Q: What does r²SCAN+rVV10 give for Pt replacing Pd (PtPd) in Y3PdAg2 (space group P4/mmm) (substituted fraction x = 1/4)?
A: The DOS within ~0.4 eV of E_F is 0.677 states/eV per atom.

Task: estimate the EV93 result for Al replacing Ni (AlNi) (site 1 of 6) in Mn4FeNi15 (space group P4/mmm) (6.67% Al-doped).
Answer: DOS within ~0.4 eV of E_F 0.874 states/eV per atom, spin polarisation of the electronic states near the Fermi level -13.88 %, total spin moment m_s of the cell 24.13 μB and largest local magnetic moment (spin contribution) 3.367 μB

Q: What does DFT-PBEsol give for neutral antisite Ru on the Mo sublattice (RuMo) in WMoRuIr (space group Pmmm) (simulation box of 32 atoms)?
A: The DOS within ~0.4 eV of E_F is 0.766 states/eV per atom.

Task: estimate the HLE17 result for Y2Ir5P2 (space group P4/mmm).
Answer: DOS within ~0.4 eV of E_F 0.419 states/eV per atom

Task: estimate the r²SCAN+D3(BJ)-ATM result for a substitutional Ta atom (TaPd) in Pd (3.7% Ta-doped).
Answer: DOS within ~0.4 eV of E_F 1.353 states/eV per atom

Q: What does BEEF-vdW give for neutral antisite Fe on the Si sublattice (FeSi) in TiFeSi (space group Pnma) (simulation box of 24 atoms)?
A: The DOS within ~0.4 eV of E_F is 0.780 states/eV per atom.

Q: What does MS0 give for Al3B4N6As (space group R3m)?
A: The DOS within ~0.4 eV of E_F is 0.051 states/eV per atom.

Q: What does DFT (LDA) give for vanadium replacing Cu in theta-Al2Cu (space group I4/mcm) (6.25% V-doped)?
A: The DOS within ~0.4 eV of E_F is 0.383 states/eV per atom.

Task: estimate the TM result for Mg3Ir2CuIn3 (space group P-62m).
Answer: DOS within ~0.4 eV of E_F 0.409 states/eV per atom

Task: estimate the DFT-PBEsol result for Pt replacing Ni (PtNi) (site 1 of 2) in TiNi3 (space group C2/m) (substituted fraction x = 1/27) (remark: doubtful: the average over energy may be far from the value at the Fermi level itself, and can even change the other way).
Answer: DOS within ~0.4 eV of E_F 0.359 states/eV per atom

Q: What does r²SCAN+SOC give for W replacing Nb (WNb) (site 1 of 5) in Nb14ZnSn (space group P4/mmm) (substituted fraction x = 1/28)?
A: The DOS within ~0.4 eV of E_F is 0.990 states/eV per atom.

Task: estimate the PBEsol+U result for Al replacing Zr (AlZr) in AlB2-type ZrB2 (space group P6/mmm) (substituted fraction x = 1/8).
Answer: DOS within ~0.4 eV of E_F 0.103 states/eV per atom

Task: estimate the hybrid DFT (HSE06) result for Ga substituting for Zn (6-fold site) in CaZn2 (space group P63/mmc) (1 in 24).
Answer: DOS within ~0.4 eV of E_F 0.368 states/eV per atom

Task: estimate the r²SCAN+D3(BJ)-ATM result for Sb substituting for Se in Ta3ReS6Se2 (space group Cm) (1 in 4).
Answer: DOS within ~0.4 eV of E_F 0.293 states/eV per atom

Task: estimate the optB88-vdW result for Sn replacing Ga (SnGa) in Sc3RuGa2Al3 (space group P31m) (substituted fraction x = 1/6).
Answer: DOS within ~0.4 eV of E_F 0.512 states/eV per atom

Task: estimate the MS-B86bl result for ZrNi2Si2 (space group I4/mmm).
Answer: DOS within ~0.4 eV of E_F 0.590 states/eV per atom